crystal & symmetry & case & theory & remark & result \\
\hline
reaction Ru(CH3C(CH)CHC(CH2)CH3)(dmpd)* → Ru(dmpd)* + CH3C(CH)CHC(CH2)CH3* on Ru(0001) & - & dmpd: 2,4-dimethylpentadienyl & r2SCAN+rVV10//rev-vdW-DF2 & this method puts whole depositions too far uphill & reaction energy (each species adsorbed separately) -0.57 eV \\
an isolated pair of neutral Mg and Re atoms & - & lowest electronic state found, relative to the separate atoms & scalar-relativistic PBE0 & not checked against measurements; lacks spin-orbit coupling, which matters here & interaction energy (1.5 Å apart) 14.76 eV; interaction energy (1.6 Å apart) 10.18 eV; interaction energy (1.8 Å apart) 4.937 eV; interaction energy (2 Å apart) 2.475 eV; interaction energy (2.2 Å apart) 0.952 eV; interaction energy (2.4 Å apart) 0.285 eV \\
Li-Sc co-doped wurtzite ZnO with 25% Li and 25% Sc on the cation sites & - & σ = 0, single SQS configuration, Zn$_{24}$Li$_{12}$Sc$_{12}$O$_{48}$ & r2SCAN & not checked against measurements & longitudinal sound speed along c at open circuit 5.95 km/s \\
gaseous Ir(PF3)2 & - & name: bis(trifluorophosphine)iridium & ωB97M-V//ωB97X-D3(BJ) & - & Ir 5d share of the orbital emptied by vertical ionization 46 %; P 3s share of the orbital emptied by vertical ionization 19 %; P 3p share of the orbital emptied by vertical ionization 18 %; F 2p share of the orbital emptied by vertical ionization 8 %; share of the orbital emptied by vertical ionization that lies outside the free atoms' occupied shells 9 %; root-mean-square radius of the orbital emptied by vertical ionization 1.8 Å \\
InGaZnO4 & P2/m & Li on Zn's site next to W on In's site, Ga and Zn ordered in rows, charge +2, on the In site with 6 O at 2.15 to 2.21 Å & r2SCAN & - & Bader charge of O (one atom 0.9 Å from the defect's centre) -1.14 e; Bader charge of O (one atom 2.0 Å from the defect's centre) -1.31 e; Bader charge of O (mean over 2 atoms 2.4 Å from the defect's centre) -1.26 e; Bader charge of O (one atom 2.8 Å from the defect's centre) -1.32 e; Bader charge of O (one atom 3.1 Å from the defect's centre, the lower in value of 2 sorts there) -1.32 e; Bader charge of O (mean over 2 atoms 3.1 Å from the defect's centre, the higher in value of 2 sorts there) -1.21 e \\
SiO$_2$ (amorphous, low density) & - & one H2O molecule, closest guest–host pair H···O at 1.86 Å, in one cell's bottleneck, bounded by a ring of 9 Si plus 9 O and centred 2.33 Å from the nearest atom of the glass without the guest & transition-state theory on r2SCAN+rVV10 & not checked against measurements; the glass is a bond-switching model; may hold only below about 10^5 Pa; uncertain by an order of magnitude or more; a real film may be far more permeable & log10 of the permeability in mol/(m s Pa) (that cell's, dilute gas, 25 °C) -16.1 \\
an O vacancy near the interface of SiO2 on the polar faces of 4H-SiC & - & 0.7 Å into the amorphous SiO2 from interface 2, the C face, (000-1), of 4H-SiC against SiO2, at a site bonded to 1 C + 1 Si, Fermi level at the VBM of 4H-SiC, against O2 molecules & HISS & one site in one model; the defect moves or rebonds away from this site; not checked against measurements & formation energy (charge -2) 11.48 eV \\
gaseous ZnMe2(py) & - & name: dimethyl(pyridine)zinc & PBE0-D3(BJ)//ωB97X-D3(BJ) & not checked against measurements & vertical ionization energy 8.19 eV; adiabatic ionization energy 7.23 eV; adiabatic electron affinity 0.44 eV; anion vertical detachment energy 0.75 eV \\
pristine Ir(111) & - & N atom (in C6H18N3Sn; bonded to 2 C and Sn, and to Ir of the surface; one of 2 alike) of reacted Sn(NMe2)4 (split into C6H18N3Sn (on Ir) and C2H6N (on Ir)), θ = 0.98 nm⁻² & RPBE ΔSCF on r2SCAN+rVV10 geometries & not checked against measurements; other products may be lower & core-level N 1s binding-energy shift (relative to N bonded to 2 C and Sn in gaseous Sn(NMe2)4, after adding the adsorbate-free surface's work function) 0.60 eV \\
ZnEt2 adsorbed on chlorinated monoclinic HfO2(-111), with 2.3 terminal Cl and 6.9 bridging Cl per nm² & - & coverage 0.76 per nm², intact & ωB97M-V//r2SCAN+rVV10 & not checked against measurements & adsorption energy (negative if bound) -0.62 eV \\
gas-phase reaction RhCp(chd) + H2 → RhH(chd) + CpH & - & chd: 1,3-cyclohexadiene & transition-state theory on ωB97M-V//PBE0-D3(BJ) & not checked against measurements; the saddle lies below the separated products; oxidative addition wasn't searched & log10 of the rate per molecule in s⁻¹ under 100 Pa of the co-reactant (200 °C) -15.4; log10 of the rate per molecule in s⁻¹ under 100 Pa of the co-reactant (300 °C) -12.0; log10 of the rate per molecule in s⁻¹ under 100 Pa of the co-reactant (400 °C) -9.6 \\
gas-phase dissociative ionization e⁻ + Cu(acac)(OH2) → Cu(OH2)⁺ + acac + 2 e⁻ & - & acac: acetylacetonato & ωB97M-V//ωB97X-D3(BJ) & not checked against measurements & thermochemical threshold energy at 0 K 10.03 eV \\